DFT results

tetragonal H$_4$NiRb$_2$ [I4/mmm] by DFT-LDA (remark: doubtful: it includes the strain energy of another functional's geometry) => energy of formation -0.27 eV/atom
trigonal Cl$_6$InNiRb [P312] by HSE06 hybrid DFT => energy of formation -1.47 eV/atom
monoclinic Al$_2$NbO$_8$Ta [P2] by GGA-PBEsol => energy of formation -2.98 eV/atom
NiSeS [P213] by GGA-PBEsol => energy of formation -0.33 eV/atom
monoclinic Co$_3$NiSi$_4$Zr$_4$ [Pm] by r2SCAN meta-GGA => energy of formation -0.85 eV/atom
NaBa2RuO6 [Fm-3m] by SevenNet-l3i5 (machine-learned potential) => energy of formation -1.77 eV/atom
AgRhAl4Cu4 [P4/m] by GGA-PBEsol => energy of formation -0.39 eV/atom
RbAlS2 [C2/c] by PBEsol+D3 => energy of formation -1.51 eV/atom
monoclinic Au$_2$BiInSn [C2/m] by GGA-PBEsol => energy of formation -0.12 eV/atom
monoclinic Ca$_4$Cu$_2$OS$_5$ [C2/m] by HSE06 hybrid DFT (remark: doubtful: it includes the strain energy of another functional's geometry) => energy of formation -1.56 eV/atom
orthorhombic Al$_2$GaIn$_3$P$_3$Sb$_3$ [Pmm2] by r2SCAN meta-GGA => energy of formation -0.33 eV/atom
orthorhombic ordered Ba$_{0.5}$Ca$_{0.5}$Pb$_2$ [Pnma] by PET-MAD-S 1.6 (machine-learned potential) => energy of formation -0.51 eV/atom
tetragonal AsO$_8$Sc$_2$V [I$\bar{4}$m2] by r2SCAN meta-GGA => energy of formation -2.84 eV/atom
Sr9Sn3O2 [P-3m1] by r2SCAN meta-GGA => energy of formation -1.33 eV/atom
orthorhombic AgBaTe$_3$Y [Cmcm] by GGA-PBEsol => energy of formation -1.27 eV/atom
Hf3Nb2Mo3C4 [P3m1] by vdW-DF2 (remark: doubtful: it includes the strain energy of another functional's geometry) => energy of formation -0.18 eV/atom